Computed values

HSE gives Sr3Ca3CuNi4O15 in P1 a theoretical least direct gap of 2.17 eV.
r²SCAN predicts that Zr3Ni in Pnma has a bulk modulus of 100 GPa.